First-principles data

DFT-r2SCAN gives a Zn atom (bonded to 4 O and 1 H; to 4 O without the defect; 2.12 Å from the defect) at an O vacancy with one H 2.7 Å away (charge -1; as H on metal; the missing O was bonded to 4 Zn; the metals nearest to the vacant site are Zn at 1.6 Å, Zn at 1.7 Å, Zn at 1.7 Å, Zn at 2.8 Å and Zn at 3.1 Å) in amorphous In-Zn oxide (In:Zn = 1:5) (remark: not checked against measurements; a learned potential made the glass; metals trap two of the electrons, and in HSE06 such forms are almost never as stable as charge +1; without the cell's charged background, about 0.2 eV higher per unit of positive charge; with the core hole its sign may differ) an initial-state Zn 1s binding energy relative to the average for zinc in the defect-free film of 0.33 eV and a Zn 1s binding energy shift without final-state effects, relative to the same atom in the absence of the defect of 0.14 eV.
r2SCAN+rVV10 gives wz-AlN:Zn,Zr with 8.33% Zn and 8.33% Zr as percentages of all cation sites (ε = -1% (biaxial), (0001) film, Al40Zn4Zr4N48 SQS supercell, collective wurtzite-to-wurtzite inversion via the layered-hexagonal geometry) a mean anion displacement between the two polarization states, relative to the cations of 1.187 Å and a mean effective charge of an anion over its switching displacement of -2.94 e.
LAK on r2SCAN geometries predicts that an In atom (bonded to 6 O; 3.69 Å from the defect) at interstitial H (charge -1; as H on metal; nearest metals Ga at 1.5 Å, In at 2.2 Å, Ga at 2.7 Å, Ga at 3.1 Å and Ga at 3.2 Å) in indium gallium oxide (amorphous, 1 In per 5 Ga) (remark: such values missed their lab check, which had only other elements; a learned potential made the glass; usually not the lowest form at this charge) has a ¹¹⁵In quadrupolar coupling constant C_Q of 233 MHz.
harmonic transition-state theory on r2SCAN+rVV10//rev-vdW-DF2 gives the reaction Ru(MeCp)2* → Ru(cyclo[C(CH2)CHCHCHCH])(MeCp)* + H* on Ru(0001) precovered with 7.5 O per nm² (1.59 nm² cell) (remark: the same calculation in rev-vdW-DF2 missed its lab check on clean surfaces' barriers; the barrier may be too high, as the path starts above the reactants' lowest state; any barrier to entering the layer is left out; may be too fast, as any rise to the separated fragments isn't counted) a log10 of the reactive sticking coefficient at 300 °C, neglecting site blocking by the layer of 0.0.
r2SCAN molecular dynamics predicts that a recoiling Hf atom in HfO2 (monoclinic baddeleyite structure, axes a < b < c, β = 99°, bonded to 7 O, 192-atom cell at 0 K, kicked about 3° off [001], 31° from pointing at a bonded neighbour, on a line that passes 1.1 Å from the O atom 1.8 Å ahead, one trajectory after a recoil of 39.1 eV) has a PKA displacement at t = 93.3 fs of 3.64 Å, a PKA displacement at t = 139.5 fs of 3.76 Å, a PKA displacement at t = 205.9 fs of 3.79 Å, a PKA displacement at t = 308.85 fs of 3.67 Å, a PKA displacement at t = 462.59 fs of 3.00 Å and a PKA displacement at t = 695.09 fs of 3.24 Å.
r2SCAN+rVV10 gives the band of the bend of NH bonded to two Si (2 modes per cell) at the reacting site before the step N-H* + SiHCl3 → N-SiHCl2* + HCl on (0001)-oriented β-Si3N4 with 6.0 NH2 and 6.0 NH surface species per nm² (cell covering 1.5 square nanometres) (remark: not checked against measurements) an infrared band strength per cell for out-of-plane polarisation of 20 km/mol.
PBEsol + non-self-consistent spin-orbit coupling on rescaled r2SCAN geometries predicts that a free-standing [100] nanowire (d = 0.59 nm) of orthorhombic zirconium disilicide (Cmcm, #63) (wire stoichiometry Zr2Si4, 6 atoms in the 1D unit cell, temperature 300 K, axial current flow) (remark: not checked against measurements; run without spin, though it may be magnetic) has a ballistic conductance at E − E_F = -0.2 eV of 4.98 G₀, a ballistic conductance at E − E_F = -0.1 eV of 4.82 G₀, a ballistic conductance at E − E_F = +0.1 eV of 3.00 G₀ and a ballistic conductance at E − E_F = +0.2 eV of 2.14 G₀.
HSE06 on r2SCAN geometries predicts that 4H-SiC (P63mc) with B on 2.78% of the C sites (1.3×10²¹ cm⁻³) (periodic array of neutral dopants, site beside 4 Si (quasi-cubic), at the undoped r2SCAN lattice, site symmetry 3m, no spin-orbit coupling) (remark: not checked against measurements; another form is close in energy, and other methods may prefer it; unreliable, as the coarse k-mesh may polarize the carriers falsely; its carriers are neither clearly free nor bound) has a minority-spin CBM minus majority-spin CBM of 0.011 eV.